Q: What does DD-PBE0 on HSE06 geometries give for a Ti-on-Hf substitution adjacent to a S-on-O substitution (Ti<sub>Hf</sub>–S<sub>O</sub>) in monoclinic hafnium(IV) oxide [P2<sub>1</sub>/c] (charge -1, spin 1/2, on the O site with 3 Hf at a mean 2.08 Å, about C1 symmetry, nucleus: Hf with 6 O at 2.04 to 2.29 Å and 1 S at 2.49 Å, 3.95 Å from the atom with the most spin) (remark: hardly checked against measurements for such a metal; the isotropic part lacks core polarization)?
A: The ¹⁷⁷Hf isotropic hyperfine parameter a<sub>iso</sub> is 8.48 MHz and the ¹⁷⁷Hf anisotropic hyperfine parameter b (A∥ = a + 2b) is 0.63 MHz.